Calculated properties

Compound, Symmetry, System, Theory, Remark, Result
gas-phase reaction GeH3(iPr) → GeH4 + propene, -, -, ωB97M(2)//ωB97M-V, not checked against measurements, one-step activation enthalpy at 298 K 404.2 kJ mol⁻¹
Cu, Fm-3m, "free-standing 1.86 nm thick (111) film, 9 atomic layers, with 9 H atoms/nm² adsorbed in an ordered layer on the top face", DFT (r2SCAN), -, relaxed interlayer distance between layers 1 and 2 from the top 2.090 Å; relaxed interlayer distance between layers 2 and 3 from the top 2.066 Å; relaxed interlayer distance between layers 3 and 4 from the top 2.069 Å
a-InGaO (In:Ga = 1:2), -, "O atom (bonded to 2 In and 2 Ga; 3.21 Å from the defect) at interstitial H (charge -1; as a hydroxyl; nearest metals Ga at 2.3 Å, Ga at 2.5 Å, In at 2.7 Å, Ga at 2.9 Å and In at 3.1 Å)", DFT (r2SCAN), "such values missed their lab check; a learned potential made the glass; metals trap two of the electrons, and in HSE06 such forms are almost never as stable as charge +1", ¹⁷O C_Q -1.20 MHz; EFG tensor asymmetry 0.80
a-InGaZnO4 (cooling rate 270 K/ps), -, "O atom (bonded to 1 In, 1 Ga and 2 Zn; 3.10 Å from the defect) at interstitial H (charge -1; as H on metal; nearest metals Zn at 1.7 Å, In at 2.0 Å, Zn at 2.1 Å, Ga at 2.7 Å and Ga at 3.4 Å)", HSE06 on r²SCAN geometries, such values missed their lab check; a learned potential made the glass; usually not the lowest form at this charge, ¹⁷O C_Q -2.38 MHz
the gas-phase dissociative ionization e⁻ + dmamp → (CH3)2NCH2C(O)CH3⁺ + CH3 + 2 e⁻, -, parent molecule: 1-dimethylamino-2-methyl-2-propoxyl radical, CCSD(T)//ωB97X-D3(BJ), not checked against measurements, thermochemical onset at 0 K 7.83 eV
SH elimination from gaseous Hf(SH)2⁺ yielding Hf(SH)⁺, -, -, ωB97M-V//ωB97X-D3(BJ), not checked against measurements; spin-contaminated, 0 K dissociation energy 3.53 eV
Ru, P63/mmc, "randomly placed interstitial H atoms, 6.2 per 100 lattice sites", DFT (PBEsol), -, "root mean square deviation (RMSD) of atomic positions from the lattice sites 0.03 Å; largest principal strain against the perfect crystal at equal volume (in any cell, uncertain by up to 2 points) 0.1 %; average number of Ru neighbors per interstitial atom 6"
V adatom on a free-standing 1H-WSe2 monolayer containing a single top-layer Se vacancy, -, -, rev-vdW-DF2 on r²SCAN+rVV10 geometries, the same calculation in r2SCAN+rVV10 missed its lab check, E_sheet + E_free atom − E_sheet+atom at the most stable site 4.16 eV; penetration transition-state energy vs. free atom -1.51 eV; ΔE_min (ref. adatom on pristine sheet) -2.40 eV; ΔETS for passing through the sheet (ref. adatom on pristine sheet) 0.26 eV
"Mo(110), with half a layer of O in threefold hollows (2×1)", -, "surface O atom (bonded to 3 Mo, and to Al of the adsorbate; 0.2 Å above the adsorbate-free surface's top heavy atom; one of 2 alike) beside reacted AlMe2Cl (split into CH3AlCl (on Mo and O) and CH3 (on Mo)), coverage 0.89 per nm²", PBEsol ΔSCF on r²SCAN+rVV10 geometries, "its lab check passed, but had no case like this; other products may be lower", Fermi-referenced O 1s XPS binding energy calibrated to a single measured peak 531.17 eV
interstitial oxygen at the Σ3 (112)[1-10] symmetric tilt GB in IrAl (CsCl structure type), -, "most stable site, one solute atom per 0.88 nm²", DFT (r2SCAN), -, distance from the O solute to the nearest Al atom 1.78 Å; distance from the O solute to the nearest Ir atom 2.11 Å; Q_Bader(O solute) -1.69 e; V_Voronoi of the O solute 9.4 Å³
AuAl2, Fm-3m, "slip by 1/2[110] on (001), between atomic planes 1.50 Å apart", DFT (r2SCAN), -, magnitude of the slip displacement vector 4.251 Å
Ni(EtCp)2 adsorbed on Ni-terminated δ-Ni2Si(100) (axes b < a < c), -, -, detailed balance with unit sticking on optB88-vdW//rev-vdW-DF2, the same calculation in rev-vdW-DF2 missed its lab check on binding energies, log10 of the rate constant for desorption in s⁻¹ at 200 °C -2.1; log10 of the rate constant for desorption in s⁻¹ at 300 °C 1.6; log10 of the rate constant for desorption in s⁻¹ at 400 °C 4.3
formation of Ta(CH3)* and CH4* from Ta(CH3)2* and H* on the nitrogen-terminated (10-11) facet of ε-TaN, -, -, RPBE//rev-vdW-DF2, this method puts whole depositions too far uphill, reaction energy with each species adsorbed separately 0.77 eV
Cl-terminated Si(001)-(2×1) except at the reaction site, -, "reaction Si2H6(g) → SiH3* + SiH3* (dissociative adsorption) at the two atoms of one dimer (bare Si and bare Si), 2.36 nm² cell", rev-vdW-DF2//r²SCAN+rVV10, r2SCAN+rVV10 missed its lab check on barriers, "activation energy with respect to the adsorbed reactant 0.47 eV; transition state energy with respect to the isolated reactants -0.21 eV; backward reaction barrier 2.26 eV; Ea,overall (largest energy increase from any state to a later one) 0.47 eV"
a free-standing (111) film of 5 cation layers cut from rhombohedral (R3) HfO2, -, "indexed on a 5.1 × 5.1 × 5.1 Å cell, bare, faces named by its polarization as cut", r²SCAN+rVV10, "not checked against measurements; the film left that phase as it relaxed, and what it became depends on the search", "out-of-plane distance between metal-ion layers 1 and 2, numbered from the positively poled face 2.973 Å; out-of-plane distance between metal-ion layers 2 and 3, numbered from the positively poled face 2.985 Å; out-of-plane distance between metal-ion layers 3 and 4, numbered from the positively poled face 2.986 Å; out-of-plane distance between metal-ion layers 4 and 5, numbered from the positively poled face 2.973 Å"
Rh(acac)3 on Rh(111) with 15.9 preadsorbed Si atoms per nm², -, "1.57 nm² cell, acac: acetylacetonate", rev-vdW-DF2, this method missed its lab check on clean surfaces, "adsorption energy, with more negative values meaning stronger binding -0.65 eV"
gas-phase reaction Si(NMe2)3(OMe) → Si(NMe2)2(OMe) + NMe2, -, -, a collision-limit estimate on ωB97M-V//PBE0-D3(BJ), not checked against measurements, log₁₀ of the upper-bound high-pressure-limit rate coefficient in s⁻¹ at 200 °C -26.5; log₁₀ of the upper-bound high-pressure-limit rate coefficient in s⁻¹ at 300 °C -18.3; log₁₀ of the upper-bound high-pressure-limit rate coefficient in s⁻¹ at 400 °C -12.6
tetragonal O3SrTi, "I4/mcm, tetragonal", "oxygen–titanium divacancy, charge -1, spin 1/2, on the O site with 4 Sr and 2 Ti at a mean 2.49 Å, about C1 symmetry, nucleus: Ti with 6 O at 1.84 to 2.03 Å, 2.0 Å from the atom with the most spin", hybrid DFT (HSE06), this charge is never the stable one; some of the distortion may be the host's own, smallest-magnitude principal value of the ⁴⁷Ti hyperfine tensor 2.96 MHz; principal titanium-47 hyperfine parameter of intermediate magnitude 3.91 MHz; largest-magnitude principal value of the ⁴⁷Ti hyperfine tensor 4.57 MHz; core contribution to A_iso(⁴⁷Ti) -1.98 MHz
gas-phase reaction Mg(SiH3)2 → Mg(SiH3) + SiH3, -, -, a collision-limit estimate on ωB97M-V//PBE0-D3(BJ), not checked against measurements, log₁₀ of the upper-bound high-pressure-limit rate coefficient in s⁻¹ at 200 °C -10.3; log₁₀ of the upper-bound high-pressure-limit rate coefficient in s⁻¹ at 300 °C -5.4; log₁₀ of the upper-bound high-pressure-limit rate coefficient in s⁻¹ at 400 °C -2.1
gas-phase reaction between BCl3 and CH3 yielding BCl2 and CH3Cl by abstraction, -, -, ωB97X-D3(BJ), -, "ΔrS(298 K, 1 bar) 19.5 J/(mol K); zero-point energy correction to the reaction enthalpy 13.4 kJ mol⁻¹"
B-O5Ta2, -, "In on the Ta site, with the pure elements as reservoirs", rev-vdW-DF2 with HSE06 band edges, not checked against measurements, midgap formation energy 6.28 eV; most stable charge state with the Fermi level at midgap -2 e
freestanding Al2O3 thin film with (001) surfaces and 8 cation layers derived from the bulk θ structure (C2/m), -, "indexed on a 11.8 × 2.9 × 5.6 Å cell, bare", r²SCAN on r²SCAN+rVV10 geometries, not checked against measurements, "specific surface energy (mean of both faces) 2.08 J/m^2; energy relative to the bulk α (corundum, R-3c) phase 332.0 meV per cation; energy of the crystal that it was cut from relative to the bulk α (corundum, R-3c) phase 54.6 meV per cation; magnitude of the vacuum potential step across the slab 0.00 eV"
fragmentation of an isolated YCl2(SH) molecule into YCl2⁻ and SH upon electron attachment, -, -, CCSD(T)//ωB97X-D3(BJ), not checked against measurements, thermochemical onset at 0 K 2.39 eV
wurtzite AlN, P63mc, "Na on Al's site, charge -2, atom: Al with 4 N at 1.80 to 1.92 Å, 3.1 Å from the defect", DFT (r2SCAN), -, Al Bader charge q (ground state) 2.41 e; defect-induced change in the Bader charge on aluminum 0.00 e